Computed values

compound & system & functional & remark & mean adsorption energy per adsorbed N atom with respect to gaseous NH$_3$ minus 3/2 H$_2$, negative = exothermic [eV] \\
\hline
chemisorbed atomic N layer on the Mo(111) surface & 9.7 nitrogen atoms per square nanometer & rev-vdW-DF2 & this method missed its lab check on pure metals; the layer reconstructs the surface, and other reconstructions may be lower & -0.57 \\